Calculated properties

compound, system, method, remark, result
atomic Ni adsorbed on Al/Ni-terminated NiAl(110) precovered with 6.4 Al(CH3) per nm², lateral cell area: 0.94 nm², rev-vdW-DF2, this method missed its lab check on clean surfaces, E_f vs. bulk Ni -0.54 eV; weakening of adsorption relative to the clean surface (positive if weaker) -1.50 eV
NH2NH adsorbed on W(110), -, r2SCAN+rVV10//rev-vdW-DF2, the same calculation in rev-vdW-DF2 missed its lab check, formation energy relative to NH3(g) and H2(g) -0.58 eV
NH2NH adsorbed on the Rh(111) surface precovered with 7.9 × 10^14 NH/cm², lateral cell area: 1.01 nm², RPBE//rev-vdW-DF2, the same calculation in rev-vdW-DF2 missed its lab check on clean surfaces, formation energy relative to NH3(g) and H2(g) 3.43 eV; weakening of adsorption relative to the clean surface (positive if weaker) 1.92 eV
CH3CHOH adsorbed on the Mo(110) surface precovered with 1.8 × 10^14 CH2CHCHCH2/cm², lateral cell area: 1.12 nm², rev-vdW-DF2, this method missed its lab check on clean surfaces, "E_form (ref. CH4(g), H2O(g), H2(g)) 1.22 eV; weakening of adsorption relative to the clean surface (positive if weaker) 0.24 eV"
molecular N2 interstitial defect in low-density a-InGaZnO4 (5.24 g/cc), "at the edge of a void, where it stays intact as N2 at net charge 0, neither N attached to a metal, electron chemical potential at the CBM, N2 gas reservoir", HSE06 (relaxed in HSE06), a learned potential made the glass; not checked against measurements; without dispersion; one site in one model, formation energy of the defect in the 0 charge state 0.03 eV
CH3C(CH2)(CH3)NH2 on Ru(0001), -, rev-vdW-DF2, this method missed its lab check, "E_form (ref. CH4(g), NH3(g), H2(g)) 1.47 eV"
F-for-O substitution in amorphous In-Ga oxide with 2 In to every 1 Ga, "EF = EC, relative to ½F2 and ½O2, O site with In neighbors at 2.16, 2.17, 2.25 and 2.30 Å in the pristine host", HSE06, a learned potential made the glass; not checked against measurements; one site in one model; may include the glass's own relaxation; includes a lasting rearrangement of the glass, formation energy of the defect in the -1 charge state 1.47 eV
C(CF3)CHC(CF3)OSiO ring adsorbed on Ir(211), -, optB88-vdW//rev-vdW-DF2, the same calculation in rev-vdW-DF2 missed its lab check, "formation energy referenced to gas-phase HF, CH4, H2O, SiH4 and H2 4.79 eV"
CH3CH2C adsorbed on Si/Ti-terminated C54-TiSi2(131) (axes a < b < c), -, rev-vdW-DF2, this method missed its lab check, formation energy relative to CH4(g) and H2(g) 1.78 eV
a-In-Ga-O (In:Ga = 1:2) containing an O_i defect, "peroxide-type site, coordination in charge state 0: O_a (Ga 1.83 Å, In 2.26 Å), O_b (In 2.14 Å, In 2.45 Å), Fermi level: CBM, reference: ½O2", HSE06 (relaxed in HSE06), "a learned potential made the glass; not checked against measurements, and a related check on crystals missed; one site in one model", formation energy of the defect in the 0 charge state 0.98 eV
N-for-O substitution in amorphous In-Zn oxide with 1 In to every 3 Zn, "substituting for O that had Zn neighbors at 1.98, 2.03 and 2.04 Å and one In at 2.06 Å, Fermi energy at the conduction band edge, with respect to ½N2 and ½O2", DD-PBE0, "a learned potential made the glass; not checked against measurements, and a related check on crystals missed; a single hole may be bound too weakly; one site in one model", formation energy of the defect in the 0 charge state 4.85 eV
F-for-O substitution in amorphous In-Zn oxide with 1 In to every 1 Zn, "EF = EC, relative to ½F2 and ½O2, O site with In neighbors at 2.10, 2.14, 2.17 and 2.18 Å in the pristine host", r²SCAN, a learned potential made the glass; not checked against measurements; one site in one model, formation energy of the defect in the +1 charge state -1.31 eV
an O vacancy near the interface of Hf0.5Zr0.5O2/SiO2 on Si(001), "2.3 Å into the amorphous SiO2 from interface 3, the second interface of SiO2 with Hf0.5Zr0.5O2, at a site bonded to 2 Si, Fermi level at the VBM of Si, against O2 molecules", r²SCAN, one site in one model; not converged with the cell's size; not checked against measurements, "formation energy, charge state +1 7.04 eV"
H interstitial in amorphous In-Ga-Zn-O (In:Ga:Zn = 2:1:3), "averaged over 8 sites with the hydroxyl O coordinated by 2 In and 1 Zn, EF at the CBM, referenced to ½H2", HSE06, a learned potential made the glass; not checked against measurements, formation energy of the defect in the +1 charge state -0.83 eV
F occupying the oxygen site in amorphous 5:1:6 In-Ga-Zn oxide, "original O coordination: 2 Zn at 2.02 and 2.24 Å, 2 In at 2.14 and 2.36 Å, electron chemical potential at the CBM, referred to half a molecule each of F2 and O2", HSE06 (relaxed in HSE06), a learned potential made the glass; not checked against measurements; one site in one model, formation energy of the defect in the +1 charge state -1.56 eV
Ti(NH2)CpCl adsorbed on N/Ti-terminated TiN(100), -, r2SCAN+rVV10//rev-vdW-DF2, the same calculation in rev-vdW-DF2 missed its lab check, "reaction energy of formation from solid titanium and the gases CH4, HCl, NH3 and H2 0.99 eV"